Mg2Ga2S5, sheet, 2L, θ = 0°, S aligned over a deeper S atom / HISS / IP: 6.48 eV
cubic SnS2 (tin disulfide) (space group Fd-3m, #227) / r2SCAN / unit-cell parameter a: 10.43 Å / ρ: 4.279 g cm⁻³ / average nearest-neighbor distance: 2.577 Å / mean nearest-neighbour (NN) distance of tin for a coordination number of 6: 2.577 Å; vs experiment: SnS2 (P-3m1): density 4.5 g/cm³ (288 to 298 K)
tetragonal NiPtAl4 (space group P4/mmm, #123), (1+1) SL / SCAN / theoretical VBM–CBM gap: 0.00 eV
orthorhombic Pd4Au (space group Immm, #71) / EAM (force field) / bulk modulus B: 184 GPa
tetragonal Be8CoIrAl2 (space group P-4m2, #115), (1+1) SL / HSE06 / volume: 9.0 Å³/atom
tetragonal Nb5RuSi2 (space group P-4m2, #115) / HSE06 / volume: 15.7 Å³/atom
CrSCl (chromium sulfide chloride), sheet, double layer, interlayer rotation 180°, Cl–Cl eclipsed across the interface / HSE06 (remark: doubtful) / electron affinity: 5.49 eV
rhombohedral ordered Ta0.5Nb0.5S2 (space group R3m, #160), (1+1) SL / rVV10 / E_f: -1.15 eV atom⁻¹
tetragonal AuZn3 (space group I4/mmm, #139) / r2SCAN / theoretical VBM–CBM gap: 0.00 eV; vs experiment: AuZn3 (primitive cubic, Pm-3n): band gap 0 eV (a metal, no gap)
monoclinic KInAs (space group C2/m, #12) / PBEsol / E_f: -0.41 eV atom⁻¹
orthorhombic ordered ZrIn0.5Al0.5 (space group Cmmm, #65) / r2SCAN / E_f: -0.44 eV atom⁻¹
tetragonal ZrNi2Ge2 (space group I4/mmm, #139) / r2SCAN / E_f: -0.59 eV atom⁻¹
orthorhombic ordered Pd3Se0.5S0.5 (space group Amm2, #38), (1+1) SL / r2SCAN+SOC / E_f: -0.23 eV atom⁻¹
monoclinic Ca2AgO3 (space group C2/m, #12) / r2SCAN / DOS within ~0.4 eV of EF: 0.185 states/eV per atom
tetragonal ordered Sr0.5Ca0.5F2 (space group P4/nmm, #129), (2+2) SL / DD-PBE0 / theoretical VBM–CBM gap: 12.23 eV
orthorhombic ZrRu2SiGe (space group Pmmn, #59), (2+2) SL / PET-OMAD-S (machine-learned potential) / volume: 15.8 Å³/atom